Calculated properties

crystal & system & method & remark & log10 of the rate constant in cm³ molecule⁻¹ s⁻¹ (100 °C, high-pressure limit) & log10 of the rate constant in cm³ molecule⁻¹ s⁻¹ (200 °C, high-pressure limit) & log10 of the rate constant in cm³ molecule⁻¹ s⁻¹ (300 °C, high-pressure limit) & log10 of the rate constant in cm³ molecule⁻¹ s⁻¹ (400 °C, high-pressure limit) \\
\hline
homogeneous gas-phase silylation step RhCl(CO)2 + SiH2Cl2 → Rh(SiHCl2)(CO)2 + HCl & - & transition-state theory with Eckart tunneling on PW6B95-D3(BJ)//ωB97X-D3(BJ) & not checked against measurements; a lower saddle may exist & -15.4 & -15.2 & -15.1 & -15.0 \\
gas-phase reaction RuCp2 + Si(NH2)4 → Ru(NH2)Cp + Si(NH2)3(cyclo[CHCHCHCHCH]) & second reactant: a molecular model of an amino group; surface modeled: silicon nitride & transition-state theory with Eckart tunneling on r2SCAN-D4//ωB97X-D3(BJ) & not checked against measurements; another of the model's groups binds in the highest saddle, which may lie too low & -52.8 & -44.2 & -38.9 & -35.3 \\
the gas-phase addition MoO2(acac)2 + H2 → MoH(O)(acac)2(OH) & acac: acetylacetonate & transition-state theory with Eckart tunneling on r2SCAN-D4//ωB97X-D3(BJ) & not checked against measurements; may be far slower at low pressure & -39.3 & -33.9 & -30.3 & -27.7 \\
the gas-phase ligand exchange NbCl5 + SiH(CH3)3 → NbHCl4 + SiCl(CH3)3 & - & transition-state theory with Eckart tunneling on PW6B95-D3(BJ)//ωB97X-D3(BJ) & not checked against measurements & -20.6 & -19.4 & -18.6 & -18.0 \\
gas-phase addition pathway from MoOCl4 + HI to Mo(OH)Cl4I & - & transition-state theory with Eckart tunneling on r2SCAN-D4//ωB97X-D3(BJ) & not checked against measurements; may be far slower at low pressure & -25.5 & -23.0 & -21.4 & -20.2 \\
the gas-phase ligand exchange TiCl4 + Si2H6 → TiHCl3 + SiH3SiH2Cl & - & transition-state theory with Eckart tunneling on PBE0-D3(BJ)//ωB97X-D3(BJ) & not checked against measurements & -28.7 & -25.5 & -23.3 & -21.8 \\
gas-phase reaction Si(CH3)3(NHSi(CH3)3) + SiF(OSiH3)3 → SiF(CH3)3 + Si(CH3)3(NHSi(OSiH3)3) & second reactant: a molecular model of a fluoride; surface modeled: silica & transition-state theory with Eckart tunneling on ωB97M-V//ωB97X-D3(BJ) & not checked against measurements; part of the path wasn't followed, so the barrier may be higher & -31.5 & -28.8 & -26.9 & -25.6 \\
gas-phase oxidative addition of CH4 to Ni(CO)3 to form NiH(CH3)(CO)3 & - & transition-state theory with Eckart tunneling on ωB97M-V//ωB97X-D3(BJ) & this method missed its lab check on rates; a far lower saddle may exist; may be far slower at low pressure & -44.6 & -37.9 & -33.4 & -30.2 \\
vapor-phase ligand metathesis of TaI5 with SiH2Cl2 giving TaClI4 and SiH2ClI & - & transition-state theory with Eckart tunneling on ωB97M-V//ωB97X-D3(BJ) & not checked against measurements & -25.2 & -23.1 & -21.7 & -20.7 \\
gas-phase oxidative addition of SiH2Cl2 to RhCl(PF3)2 to form Rh(SiH2Cl)Cl2(PF3)2 & - & transition-state theory with Eckart tunneling on PW6B95-D3(BJ)//ωB97X-D3(BJ) & the same calculation in ωB97M-V missed its lab check on rates; overstated, as the saddle lies below the reactants; may be far slower at low pressure & -10.5 & -11.6 & -12.3 & -12.8 \\
the gas-phase addition MoO2F2 + HI → MoO(OH)F2I & - & transition-state theory with Eckart tunneling on CCSD(T)//ωB97X-D3(BJ) & not checked against measurements; may be far slower at low pressure; its basis overbinds saddles with such heavy atoms, so the barrier is probably too low & -21.8 & -20.0 & -18.9 & -18.0 \\
vapor-phase ligand metathesis of MoOCl4 with AlH3 giving MoH(O)Cl3 and AlH2Cl & - & transition-state theory with Eckart tunneling on r2SCAN-D4//ωB97X-D3(BJ) (ωB97X-V for some structures) & not checked against measurements; in ωB97M-V at 300 °C it's limited by collisions, so only an upper bound; overstated, as the saddle lies below the reactants & -9.4 & -9.3 & -9.3 & -9.2 \\
the gas-phase silylation AlF3 + SiH4 → Al(SiH3)F2 + HF & - & transition-state theory with Eckart tunneling on r2SCAN-D4//ωB97X-D3(BJ) & not checked against measurements & -31.9 & -27.7 & -24.9 & -22.9 \\
the gas-phase abstraction ZrF4 + CH3 → ZrF3 + CH3F & - & transition-state theory with Eckart tunneling on ωB97M-V//ωB97X-D3(BJ) & not checked against measurements & -40.0 & -34.1 & -30.3 & -27.5 \\
the gas-phase ligand exchange SiCl4 + AlH(CH3)2 → SiHCl3 + Al(CH3)2Cl & - & transition-state theory with Eckart tunneling on r2SCAN-D4//ωB97X-D3(BJ) & not checked against measurements; overstated, as the saddle lies below the reactants & -14.6 & -14.6 & -14.6 & -14.5 \\
gas-phase reaction Hf(CH3CH(CH3)O)4 + SiH3OH → Hf(CH3CH(CH3)O)3(OSiH3) + CH3CH(CH3)OH & second reactant: a molecular model of a lone silanol, in its smallest model; surface modeled: silica & transition-state theory with Eckart tunneling on ωB97M-V//ωB97X-D3(BJ) & not checked against measurements; overstated, as the saddle lies below the reactants & -11.6 & -12.8 & -13.5 & -14.0 \\
gas-phase reaction Ru(C2H5)Cp(CO) + Si(OOH)(OSiH3)3 → RuH(OOSi(OSiH3)3)(C2H5)Cp(CO) & second reactant: a molecular model of a hydroperoxide; surface modeled: silica & transition-state theory with Eckart tunneling on r2SCAN-D4//ωB97X-D3(BJ) & not checked against measurements & -20.2 & -19.6 & -19.2 & -18.8 \\
gas-phase conversion of AlCl3 to AlCl2I via protonolysis by HI with release of HCl & - & transition-state theory with Eckart tunneling on ωB97M-V//ωB97X-D3(BJ) & this method missed its lab check on rates & -14.1 & -13.8 & -13.6 & -13.5 \\
gas-phase protolysis Ni(tmeda)Cl2 + HCOOH → Ni(tmeda)(HCOO)Cl + HCl & tmeda: tetramethylethylenediamine & transition-state theory with Eckart tunneling on PBE0-D3(BJ)//ωB97X-D3(BJ) & the same calculation in ωB97M-V missed its lab check on rates & -17.2 & -16.8 & -16.5 & -16.2 \\
the gas-phase abstraction BCl3 + CH3 → BCl2 + CH3Cl & - & transition-state theory with Eckart tunneling on ωB97M-V//ωB97X-D3(BJ) & - & -33.7 & -29.2 & -26.3 & -24.3 \\
the gas-phase insertion GeH4 + SiCl2 → GeH3SiHCl2 & - & transition-state theory with Eckart tunneling on CCSD(T)//ωB97X-D3(BJ) & the same calculation in ωB97M-V missed its lab check on rates; may be far slower at low pressure; its basis overbinds saddles with such heavy atoms, so the barrier is probably too low & -25.6 & -22.9 & -21.1 & -19.8 \\
abstraction reaction BBr3 + CH3 → BBr2 + CH3Br in the gas phase & - & transition-state theory with Eckart tunneling on CCSD(T)//ωB97X-D3(BJ) & this method's rates of abstraction were about tenfold off measurements; its basis overbinds saddles with such heavy atoms, so the barrier is probably too low & -29.2 & -25.7 & -23.5 & -21.9 \\
gas-phase conversion of Ga(CH3)3 to Ga(NH2NH)(CH3)2 via protonolysis by N2H4 with release of CH4 & - & transition-state theory with Eckart tunneling on ωB97M-V//ωB97X-D3(BJ) & this method missed its lab check on rates & -22.7 & -20.9 & -19.7 & -18.7 \\
gas-phase silylation Pt(MeCp)(CH3)3 + SiH4 → Pt(SiH3)(CH3)3 + MeCpH & MeCpH: 1-methylcyclopentadiene & transition-state theory with Eckart tunneling on PW6B95-D3(BJ)//ωB97X-D3(BJ) & not checked against measurements & -33.7 & -29.6 & -26.8 & -24.8 \\